Simulation summary

N₂ adsorbed on the Mo(111) surface | rev-vdW-DF2 | zero-point energy change on adsorption: 0.01 eV | net Bader charge on the adsorbate: -1.65 e | work function change on adsorption (one adsorbate per 1.2 nm²): 0.01 eV | highest harmonic wavenumber of the adsorbate: 792 cm-1
CF₂O adsorbed on the Cu(111) surface | rev-vdW-DF2 | zero-point energy change on adsorption: 0.01 eV | net Bader charge on the adsorbate: -0.05 e | work function change on adsorption (one adsorbate per 0.9 nm²): -0.14 eV | highest harmonic wavenumber of the adsorbate: 1876 cm-1
SiH3N(CH3)2 adsorbed on Si-terminated hexagonal MoSi2(10-11) | rev-vdW-DF2 | zero-point energy change on adsorption: 0.05 eV | net Bader charge on the adsorbate: 0.02 e | work function change on adsorption (one adsorbate per 1.07 nm²): -1.12 eV | highest harmonic wavenumber of the adsorbate: 3020 cm-1
RuF4 adsorbed on Ru(0001) | rev-vdW-DF2 (remark: some starts fell apart, so it may be short-lived) | zero-point energy change on adsorption: 0 eV | net Bader charge on the adsorbate: -1.38 e | work function change on adsorption (one adsorbate per 1.02 nm²): 0.23 eV | highest harmonic wavenumber of the adsorbate: 416 cm-1
atomic F surface species on the Si-terminated (110) face of Mo₃Si | rev-vdW-DF2 | zero-point energy change on adsorption: 0.05 eV | net Bader charge on the adsorbate: -0.88 e | work function change on adsorption (one adsorbate per 1.35 nm²): 0.25 eV | highest harmonic wavenumber of the adsorbate: 590 cm-1
SiCl3CH2CHCH2 adsorbed on Co/Si-terminated CoSi(100) | rev-vdW-DF2 (remark: an adsorbed state has a lower form, perhaps behind a barrier) | zero-point energy change on adsorption: 0.03 eV | net Bader charge on the adsorbate: -0.23 e | work function change on adsorption (one adsorbate per 1.17 nm²): -0.46 eV | highest harmonic wavenumber of the adsorbate: 3079 cm-1
HI adsorbed on Al-terminated θ-CuAl2(001) | rev-vdW-DF2 (remark: some starts fell apart, so it may be short-lived) | zero-point energy change on adsorption: 0.02 eV | net Bader charge on the adsorbate: -0.10 e | work function change on adsorption (one adsorbate per 1.46 nm²): -0.12 eV | highest harmonic wavenumber of the adsorbate: 1931 cm-1
Al/Co-terminated CoAl(110) with adsorbed PF₃ | rev-vdW-DF2 | zero-point energy change on adsorption: 0.05 eV | net Bader charge on the adsorbate: -0.20 e | work function change on adsorption (one adsorbate per 0.91 nm²): 0.25 eV | highest harmonic wavenumber of the adsorbate: 801 cm-1